Computed values

## Lu4SnTe4 in C2/m
PET-OMAD-S (machine-learned potential) results
arithmetic mean of the Voigt and Reuss shear moduli: 12.14 GPa
isotropic Young's modulus in the Voigt–Reuss–Hill (VRH) scheme: 31.70 GPa
polycrystalline Poisson's ratio ν (Hill average): 0.305
polycrystalline longitudinal sound velocity: 2.315 km/s
polycrystalline transverse sound velocity: 1.225 km/s
Debye temperature ΘD from the average sound velocity: 130.8 K

## NpAsTe in P4/nmm, +3% uniaxial strain along [001], other dimensions held
r²SCAN results
net magnetization: 1.19 μB/atom

## C5FeS5 in C2/c
r²SCAN results
hole effective mass (harmonic mean over directions): 2.041 m_e

## Pt2AgCu3 in P4/mmm
HSE06 results
frequency of the lowest Γ-point optical mode (negative values denote imaginary frequencies): 64.53 cm-1

## GdAlH6 in R-3m
WC results
hole effective mass (harmonic mean over directions): 0.312 m_e
maximum local spin moment: 6.919 μB

## CuFePb in P4/nmm, on the lattice of CuFeSb
PBEsol results
mean nearest-neighbour distance: 2.534 angstrom
⟨dNN⟩ (Pb site, 9-fold coordination): 2.751 angstrom

## bcc iron, under biaxial strain of +1% in the (110) plane
PBEsol results
local orbital moment on the most magnetic species: 0.045 μB
energy difference ΔE with respect to the unstrained lattice: 2.716 meV atom⁻¹
half-trace of the in-plane stress tensor (compression negative): 3.747 GPa

## In2TeSe in P3m1
r2SCAN+D3(BJ) results
length of lattice vector a: 4.176 angstrom
unit-cell parameter c: 17.29 angstrom
volumetric mass density: 5.548 g/cm³
mean nearest-neighbour distance: 2.741 angstrom

## ε-titanium monoxide, under biaxial strain of -0.75% in the (0001) plane
GFN1-xTB (tight binding) results
D(E) averaged from about 0.2 eV below to about 0.2 eV above EF: 0.743 states/eV per atom
energy difference ΔE with respect to the unstrained lattice: 1.080 meV atom⁻¹
half-trace of the in-plane stress tensor (compression negative): -2.955 GPa

## C14H24Sn2 in C2/m
r2SCAN+D3(BJ)-ATM+SOC results
remark: doubtful
hole effective mass (harmonic mean over directions): 2.750 m_e

## Ba2Pd2TeSeO12 in C2
PBEsol results
remark: without LO-TO splitting
highest-frequency Γ mode without LO–TO splitting: 660 cm-1

## C2H5N3S3 in Cc
evGW0@r2SCAN results
calculated E_gap: 3.79 eV

## BaIrSiO6 in P312
r²SCAN results
net magnetization: 0.33 μB/atom

## CdH2 in Pbcn
PBEsol results
hole effective mass (harmonic mean over directions): 0.389 m_e
arithmetic mean of the Voigt and Reuss shear moduli: 19.91 GPa
isotropic Young's modulus in the Voigt–Reuss–Hill (VRH) scheme: 53.62 GPa
polycrystalline Poisson's ratio ν (Hill average): 0.346
polycrystalline longitudinal sound velocity: 3.883 km/s
polycrystalline transverse sound velocity: 1.882 km/s

## BaAl2Sn2O8 in P-3
HSEsol results
calculated lowest direct bandgap: 4.507 eV

## RuCo5Cu2 in P-6m2
PBEsol results
V/N: 11.1 A^3/atom

## titanium in Pm-3n
PBEsol results
D(E) averaged from about 0.2 eV below to about 0.2 eV above EF: 2.446 states/eV per atom
spin polarisation near the Fermi level: -12.83 %
maximum local spin moment: 0.203 μB

## NbSnPtTe6 in R3, under biaxial strain of -2% in the (0001) plane
HISS results
calculated E_gap: 0.00 eV

## Mn3O in P6322, in the Mn3N lattice
r²SCAN results
D(E) averaged from about 0.2 eV below to about 0.2 eV above EF: 0.691 states/eV per atom
spin polarisation near the Fermi level: 60.82 %
maximum local spin moment: 3.356 μB

## AgTlO2 in R-3m, +3.6% biaxial strain in the (11-20) plane, other dimensions held
r²SCAN results
D(E) averaged from about 0.2 eV below to about 0.2 eV above EF: 0.239 states/eV per atom
mean Fermi speed: 2.069 10⁵ m/s
energy difference ΔE with respect to the unstrained lattice: 31.60 meV atom⁻¹
half-trace of the in-plane stress tensor (compression negative): 8.123 GPa

## MgLa2SiSe6 in R-3
r²SCAN results
CBM effective mass: 0.57 m_e

## Li2MgSnS4 in Pc
WC results
calculated E_gap: 2.48 eV

## AuCu in Pm-3m, under biaxial strain of +1.2% in the (001) plane
r²SCAN results
remark: doubtful: the k-mesh, or the interpolation on it, may be too coarse
energy difference ΔE with respect to the unstrained lattice: -1.296 meV atom⁻¹

## Cd3Al2P4 in C2/c
PBEsol results
remark: doubtful
static εr: 19.3

## Ru2As3Bi in Pm
PET-MAD-S 1.6 (machine-learned potential) results
frequency of the lowest Γ-point optical mode (negative values denote imaginary frequencies): 83.91 cm-1

## Ga2Al3O8 in C2/m
PBEsol results
D(E) averaged from about 0.4 eV below to about 0.4 eV above EF: 0.384 states/eV per atom

## vanadium pentoxide in C2/c, in the Ta2O5 lattice
r²SCAN results
hole effective mass (harmonic mean over directions): 1.980 m_e

## NbSn3S3Se5 in Pm
TASK results
D(E) averaged from about 0.4 eV below to about 0.4 eV above EF: 0.167 states/eV per atom

## ReNi5Al in P4/mmm
HSE06 results
V/N: 12.2 A^3/atom

## Bi2Ge2O7 in Fd-3m, uniaxial ε_[001] = +2.4%, ε⊥ = 0
PBEsol results
remark: doubtful
hole effective mass (harmonic mean over directions): 2.614 m_e

## Ti4AlC2Se in P-6m2
AM05 results
calculated E_gap: 0.00 eV

## Ca3FeNb2O9 in P-3m1, P = 12 GPa
LDA results
net magnetization: 0.00 μB/atom